Formula  Method  Remark  Static dielectric constant ε0
non-crystalline 42.9La2O3–50TiO2–7.1SiO2 (mol%)  r2SCAN  a learned potential made the glass  24.6
non-crystalline 63ZnO–20WO3–17GeO2 (mol%)  r2SCAN  a learned potential made the glass  11.6
non-crystalline Si0.7Al0.3O0.74N0.74  r2SCAN  a learned potential made the glass  7.30
non-crystalline 53.8Ga2O3–46.2GeO2 (mol%)  r2SCAN  a learned potential made the glass  10.1
non-crystalline Si30Te50S20  r2SCAN  a learned potential made the glass  9.11
non-crystalline Ge35Se50Te15  r2SCAN  a learned potential made the glass  13.1
non-crystalline N55Si30B15 (ρ = 2.791 g/cm³)  r2SCAN  a learned potential made the glass  7.98
amorphous Ge36Se37Te27  r2SCAN  a learned potential made the glass  15.9
non-crystalline 68ZnO–20WO3–12GeO2 (mol%)  r2SCAN  a learned potential made the glass  12.5
non-crystalline 78.8SiO2–18.2La2O3–3B2O3 (mol%)  r2SCAN  a learned potential made the glass  9.12
non-crystalline Si0.83B0.17O0.539N0.917  r2SCAN  a learned potential made the glass  6.49
non-crystalline Sb31Si19Ga14Te36  r2SCAN  a learned potential made the glass  26.0
non-crystalline Sb25Ge13Se37Te25  r2SCAN  a learned potential made the glass  23.8
non-crystalline 74.2HfO2–14.5Nb2O5–11.3Ta2O5 (mol%)  r2SCAN  a learned potential made the glass  18.9
amorphous Ge35S50Te15  r2SCAN  a learned potential made the glass  9.58
non-crystalline Si22Ge15Te50Se13  r2SCAN  a learned potential made the glass  13.5
amorphous Si26Sb5Te51Se18  r2SCAN  a learned potential made the glass  10.2
non-crystalline Si0.55Al0.45O1.291N0.323  r2SCAN  a learned potential made the glass  6.81
non-crystalline 50PbO–50TeO2 (mol%)  r2SCAN  a learned potential made the glass  19.8
non-crystalline 66.3HfO2–28.4SiO2–5.3Ta2O5 (mol%)  r2SCAN  a learned potential made the glass  13.0
non-crystalline 49.1Ta2O5–26.3Nb2O5–24.6GeO2 (mol%)  r2SCAN  a learned potential made the glass  19.2
amorphous Si40C35H25 at 2.085 g/cm³  r2SCAN  a learned potential made the glass  8.00
non-crystalline 33.3Al2O3–66.7SiO2 (mol%)  r2SCAN  a learned potential made the glass  5.72
non-crystalline 83HfO2–17WO3 (mol%)  r2SCAN  a learned potential made the glass  16.4